tetragonal SrTiO3 in I4/mcm, vacancy of O next to interstitial H, charge +1, Cs but nearly C2v symmetry / RPBE at r²SCAN's lattice (remark: the perfect host has unstable modes in r2SCAN; the H fills the vacancy) / mean bond length d_H–Ti from the defect H to its 2 nearest Ti atoms (70-atom host supercell, 1×1×1 k-mesh) 2.045 Å